Simulation summary

At the B3LYP-D4/C-PCM with no outer waters level, [Ru(NH3)4(OH)(H2O)]+ (solvent: water) (octahedral, singlet) shows a shortest bond length from Ru to ammonia of 2.109 Å, a longest bond length from Ru to ammonia of 2.151 Å, a bond distance between ruthenium and the hydroxyl oxygen of 2.148 Å and a Ru–O(water) bond distance of 2.237 Å.